DFT results

DFT-r2SCAN gives LaRu₂Ge₂ in #139 an average volume per atom of 18.8 Å^3/atom.
DFT (LDA) gives Pb₅SSe₄ in #139 a calculated smallest direct gap of 0.260 eV.
HISS gives LaHfCu₂ in #123 (cell parameters taken from LaHfRh₂) a calculated energy band gap of 0.00 eV.
DFT-HSE06 predicts that Cu₃Zn₅ in #65 (cell parameters taken from Pt₃Zn₅) has a density of states N(E) averaged over approximately EF ± 0.2 eV of 0.181 states/eV per atom.
r2SCAN+rVV10 gives PtNiB₂ in #31 (cell parameters taken from CoNiB₂) a density of states N(E) averaged over approximately EF ± 0.2 eV of 0.315 states/eV per atom.
DFT-HSE06 predicts that ZrV₂C₂ in #71 (cell parameters taken from ZrTa₂C₂) has a density of states N(E) averaged over approximately EF ± 0.2 eV of 0.286 states/eV per atom.
DFT-HSE06 gives RbMgSbI₆ in #149 (at a pressure of 2 GPa) an average volume per atom of 40.5 Å^3/atom.
In experiments on MgSiO3 (clinoenstatite), the refractive index is 1.654 (at 589 nm, single value for biaxial crystal). HSE06+BSE gives HP-clinoenstatite magnesium metasilicate a n at 589 nm including e–h interaction of 1.718.
DFT-r2SCAN predicts that Hg₃ZnSe₄ in #160 (+1% (11-20) biaxial strain) (remark: without LO-TO splitting) has a highest-frequency Γ mode without LO–TO splitting of 211 1/cm.
DFT-PBEsol predicts that LaNi₂Ag₃ in #191 has a lowest q = 0 optical phonon frequency ν_opt (minus sign if imaginary) of 56.94 1/cm.
In experiments on SrSe (Fm-3m), the band gap is 3.81 eV (NaCl structure, 2 K, indirect, X-Gamma). DFT-HSE06 predicts that rock-salt strontium selenide in #225 has a calculated energy band gap of 3.11 eV.
DD-PBE0 predicts that Zn₄OS₃ in #215 has a calculated energy band gap of 2.45 eV.
DFT-PBEsol predicts that Ba2LaNbO6 in I4/m (+0.8% uniaxial strain along [100]) (remark: without LO-TO splitting) has a highest-frequency Γ mode without LO–TO splitting of 757 1/cm.
MS-PBEl predicts that Ca₂ThS₄ in #65 (-4.5% axial strain along [001] at fixed cross-section) has an elastic strain energy of 19.28 meV/atom and an axial stress under uniaxial loading (tensile positive) of -4.833 GPa.
optB88-vdW predicts that barium peroxide (BaO₂) in #71 has a lowest q = 0 optical phonon frequency ν_opt (minus sign if imaginary) of 139.2 1/cm.
DFT-PBEsol gives TaNb₂C₃ in #187 (remark: without LO-TO splitting) a highest-frequency Γ mode without LO–TO splitting of 694 1/cm.